Calculated properties

Within r2SCAN+D3(BJ), Sn2GeSe6 (space group R-3) is found to have a hole conductivity effective mass (directional harmonic mean) of 0.402 mₑ.